Calculated properties

[DFT-r2SCAN] amorphous InGaZnO4 of low density (5.53 g/cm³), O atom (bonded to 1 In, 1 Ga and 1 Zn; 3.54 Å from the defect) at interstitial H (charge +1; as a hydroxyl; nearest metals Zn at 2.5 Å, Ga at 2.5 Å, Zn at 2.5 Å, Ga at 2.7 Å and Zn at 3.0 Å) (remark: such values missed their lab check; a learned potential made the glass): quadrupole coupling C_Q of ¹⁷O = 5.48 MHz, field-gradient asymmetry η = 0.27